Calculated properties

With r2SCAN meta-GGA, we obtain for Nb2Fe3Ir in P63/mmc a volume-normalised absorption cross-section of a small spherical particle in water over 400–700 nm of 11 μm²/μm³ and a volume-normalised absorption cross-section of a small spherical particle in water over 700–1350 nm of 3.6 μm²/μm³.
Calculations on Ca4Pt2Au in R-3m with r2SCAN meta-GGA yield a volume-normalised absorption cross-section of a small spherical particle in water over 400–700 nm of 26 μm²/μm³ and a volume-normalised absorption cross-section of a small spherical particle in water over 700–1350 nm of 7.4 μm²/μm³.
Calculations on In4GaBi2 in Cmmm with r2SCAN+rVV10 yield a volume-normalised absorption cross-section of a small spherical particle in water over 400–700 nm of 9.4 μm²/μm³ and a volume-normalised absorption cross-section of a small spherical particle in water over 700–1350 nm of 1.9 μm²/μm³.
Calculations on YCuGa3 in I4mm with r2SCAN meta-GGA yield a volume-normalised absorption cross-section of a small spherical particle in water over 400–700 nm of 11 μm²/μm³ and a volume-normalised absorption cross-section of a small spherical particle in water over 700–1350 nm of 4.6 μm²/μm³.